Calculated properties

1. aqueous [Co(NO3)(H2O)5]⁺, octahedral, quartet, ligand bound by 1 O; ligand, in any protonation state: nitrate: ωB97M-V/SMD//B3LYP-D4 with no outer waters orbital energy of the HOMO -10.348 eV, lowest unoccupied molecular orbital (LUMO) energy (state may be diffuse) 0.422 eV, gas-to-solution transfer energy (continuum solvent model) -426.8 kJ/mol, μ about the COM 20.83 D
2. InAs (F-43m) with S on 3.7% of the As sites (6.6×10²⁰ cm⁻³), periodic array of neutral dopants, at the undoped r2SCAN+rVV10 lattice, no spin-orbit coupling: r2SCAN meta-GGA (remark: not checked against measurements) free electrons per dopant 1
3. Ti at the Σ13 (431)[-111] symmetric tilt grain boundary in fcc Cu, 1.02 solute atoms per nm²: r2SCAN meta-GGA (remark: this method missed its lab check) minimum segregation energy over all sites, relative to the most stable bulk Cu site (negative if bound) -0.64 eV
4. amorphous InGaZnO4, O atom (bonded to 1 In, 1 Ga and 2 Zn; 2.75 Å from the defect) at interstitial H (charge -1; as H on metal; nearest metals Ga at 1.6 Å, Zn at 2.0 Å, Ga at 2.8 Å, In at 3.0 Å and Ga at 3.3 Å): r2SCAN meta-GGA (remark: such values missed their lab check; a learned potential made the glass; usually not the lowest form at this charge; includes a lasting rearrangement of the glass) ¹⁷O QCC (C_Q) -2.48 MHz, η$_{Q}$ 0.78